Computed values

When unstrained Si (diamond, Fd-3m) is measured, the highest zone-centre phonon is 521 cm⁻¹ (Raman scattering). We ran spline MEAM (force field) on open-framework Si (Si24) (+0.8% [010] uniaxial strain) (remark: without LO-TO splitting) and found that its highest phonon wavenumber at q = 0 (without LO–TO splitting) is 564 cm^-1.